* amorphous In-Ga-Zn oxide (In:Ga:Zn = 1:2:1), Ga atom (bonded to 4 O at 1.80 to 1.89 Å) (the higher in coupling of 2 such), defect-free, quenched sample 5: r2SCAN with semicore states (remark: such values missed their lab check; a learned potential made the glass) quadrupole coupling C_Q of ⁷¹Ga 19.7 MHz
* GaP, V_P-N_P associate, charge +3, Cs symmetry: r²SCAN bond length N-Ga (the shortest at the defect, 64-site cell, one k-point) 1.952 Å, net spin moment 0 μB
* reaction Co(tmeda)Cl2* → CoCl2* + tmeda* on Si-terminated CoSi2(111) precovered with 8.1 Cl per nm², 1.49 nm² cell, tmeda: tetramethylethylenediamine: harmonic transition-state theory on r2SCAN+rVV10//rev-vdW-DF2 (remark: the same calculation in rev-vdW-DF2 missed its lab check on clean surfaces' barriers; the surface itself rearranges; only an estimate, as no saddle converged; may be too fast, as any rise to the separated fragments isn't counted) log10 of the forward rate constant in s⁻¹ (200 °C) -9.6, log10 of the forward rate constant in s⁻¹ (300 °C) -5.2, log10 of the forward rate constant in s⁻¹ (400 °C) -2.1, log10 of the reaction probability per collision from the gas (300 °C, if the layer doesn't block it) -16.2
* luzonite-type AlGa₃As₄, Mgᵢ center, an ordered alloy: r2SCAN with HSE06 band edges (remark: a further charge may be stable; a lower state may be missing; the guest may have taken a host atom's site) lowest stable charge 0.00 e
* amorphous In-Ga-Zn-O (In:Ga:Zn = 2:3:1), O atom (bonded to 2 In and 1 Ga; 3.36 Å from the defect) at an O vacancy (charge 0; the missing O was bonded to 2 In and 2 Ga; nearest metals Ga at 1.6 Å, In at 2.0 Å, In at 2.2 Å, Ga at 2.2 Å and Zn at 3.5 Å): r²SCAN (remark: not checked against measurements; a learned potential made the glass; with the core hole its sign may differ) initial-state O 1s binding-energy shift (relative to its element's mean in the defect-free film) -0.02 eV, initial-state O 1s binding-energy shift (relative to the same atom without the defect) -0.02 eV
* amorphous In-Ga-Zn oxide (In:Ga:Zn = 2:1:2), O atom (bonded to 2 In and 1 Ga; 2.88 Å from the defect) at interstitial H (charge +1; as a hydroxyl; nearest metals Zn at 2.5 Å, Zn at 2.5 Å, Ga at 2.5 Å, In at 2.7 Å and In at 3.2 Å): HSE06 on r2SCAN geometries (remark: such values missed their lab check; a learned potential made the glass) quadrupole coupling C_Q of ¹⁷O 4.54 MHz
* Pd adatom at a close-packed Ir(100) step: transition-state theory on RPBE with r2SCAN+rVV10's prefactor (remark: the same calculation in r2SCAN+rVV10 missed its lab check on barriers) rate per path of descending the step by a hop (25 °C) 0.0012 s⁻¹, rate per path of descending the step by a hop (100 °C) 1.5 s⁻¹, rate per path of descending the step by a hop (250 °C) 5100 s⁻¹, rate per path of descending the step by a hop (400 °C) 460000 s⁻¹
* amorphous In-Ga-Zn-O (In:Ga:Zn = 1:4:1), O atom (bonded to 1 In, 2 Ga and 1 Zn; 3.84 Å from the defect) at an O vacancy with one H 2.5 Å away (charge +1; as H on metal; the missing O was bonded to 3 Ga; the metals nearest to the vacant site are Ga at 1.8 Å, Ga at 2.2 Å, Ga at 2.3 Å, Zn at 2.8 Å and Ga at 3.1 Å): LAK on r2SCAN geometries (remark: such values missed their lab check; a learned potential made the glass) quadrupole coupling C_Q of ¹⁷O -2.34 MHz
* monoclinic HfO₂ (P2₁/c), Ta_Hf-Ba_Hf associate, charge 0, spin 1/2, about C1 symmetry, nucleus: O with 2 Hf at 2.00 to 2.06 Å, 1 O at 2.04 Å and 1 Ba at 2.45 Å, 2.04 Å from the atom with the most spin: r2SCAN on HSE06 geometries (remark: this charge is never the stable one; in a test radical the isotropic part was over 25% off the all-electron value) isotropic ¹⁷O hyperfine coupling a -84.5 MHz, axial ¹⁷O hyperfine coupling b (A∥ = a + 2b) -71.0 MHz
* amorphous In-Ga-Zn oxide (In:Ga:Zn = 3:2:1), O atom (bonded to 2 Ga and 1 Zn; 2.65 Å from the defect) at an O vacancy holding one H (charge -1; as H on metal; the missing O was bonded to 2 In, 1 Ga and 1 Zn; nearest metals Ga at 2.1 Å, In at 2.1 Å, Zn at 2.5 Å, In at 2.5 Å and In at 3.6 Å): LAK on r2SCAN geometries (remark: such values missed their lab check; a learned potential made the glass; metals trap two of the electrons, and in HSE06 such forms are almost never as stable as charge +1; includes a lasting rearrangement of the glass) quadrupole coupling C_Q of ¹⁷O 3.05 MHz
* GaN, Fᵢ-Sc_Ga associate, net spin 1 μB at charge 0 and 0 μB at charge -1: HISS (remark: one charge is never the lowest (negative U); one vibration describes it poorly; such barriers missed their lab check, and real ones can be far lower) classical capture barrier from the configuration-coordinate curves (electron capture at charge 0) 0.41 eV
* a-Ga-Zn-O (cation ratio Ga:Zn = 5:1), O atom (bonded to 3 Ga and 1 Zn; to 2 Ga and 1 Zn without the defect; 2.54 Å from the defect) at an O vacancy with one H 2.0 Å away (charge -1; as H on metal; the missing O was bonded to 3 Ga; the metals nearest to the vacant site are Ga at 1.2 Å, Ga at 1.5 Å, Ga at 2.9 Å, Ga at 3.3 Å and Ga at 3.5 Å): HSE06 on r2SCAN geometries (remark: such values missed their lab check; a learned potential made the glass; metals trap two of the electrons; includes a lasting rearrangement of the glass) quadrupole coupling C_Q of ¹⁷O 2.64 MHz
* reaction Cu(hfac)(cod)* → Cu(cyclo[CCH2CH2CHCHCH2CH2CH])(hfac)* + H* on Al-terminated θ-CuAl2(001) precovered with 21.9 Cu per nm², 1.83 nm² cell, cod: 1,5-cyclooctadiene, hfac: hexafluoroacetylacetonate: harmonic transition-state theory on RPBE//rev-vdW-DF2 (remark: the surface itself rearranges; the layer rearranges into a lower form than its reference; an adsorbed state may be short-lived; it may split as it lands; counts from the reactant's rearranged layer; the layer is metastable; may be too fast, as any rise to the separated fragments isn't counted; the reactant is unbound in this method, so this means little) log10 of the forward rate constant in s⁻¹ (200 °C) 3.2, log10 of the forward rate constant in s⁻¹ (300 °C) 4.8, log10 of the forward rate constant in s⁻¹ (400 °C) 6.0
* 4H-SiC (P6₃mc), interstitial hydrogen next to a vanadium dopant on a silicon site, 4H polytype, charge 0, spin 1, on the quasi-cubic site of Si, about Cs symmetry, nucleus: Si with 4 C at 1.84 to 1.93 Å, 2.73 Å from the atom with the most spin, mean of 2 alike: HSE06 (remark: the isotropic part lacks core polarization) principal ²⁹Si hyperfine value (smallest in size) -17.4 MHz, principal ²⁹Si hyperfine value (middle in size) -18.1 MHz, principal ²⁹Si hyperfine value (largest in size) -20.5 MHz
* amorphous In-Zn oxide (In:Zn = 1:3), Zn atom (with a share of the trapped electrons; neighbours O at 1.90, 2.01 and 2.10 Å; nearest metal Zn at 2.49 Å; 4.36 Å from the defect) at interstitial H (charge -1; as a hydroxyl; nearest metals Zn at 2.2 Å, Zn at 2.4 Å, Zn at 2.5 Å, Zn at 2.5 Å and Zn at 2.6 Å): r²SCAN (remark: such values missed their lab check; a learned potential made the glass; it may ionize in a larger cell; metals trap two of the electrons, and in HSE06 such forms are almost never as stable as charge +1) quadrupole coupling C_Q of ⁶⁷Zn 21.0 MHz, field-gradient asymmetry η 0.70
* α-Al₂O₃, C_Al center, net spin 0 μB at charge -1 and 1 μB at charge -2, in a metastable form at charge -1: r²SCAN (remark: it has rearranged away from the named sites; one charge is never the lowest (negative U); one vibration describes it poorly; such values missed their lab check) Huang Rhys factor (charge -1, from the geometry of charge -2) 25, effective phonon energy (charge -1, along the -1/-2 configuration coordinate) 82 meV, Huang Rhys factor (charge -2, from the geometry of charge -1) 27, effective phonon energy (charge -2, along the -1/-2 configuration coordinate) 82 meV, emission width at 0 K (hole capture at charge -2) 0.56 eV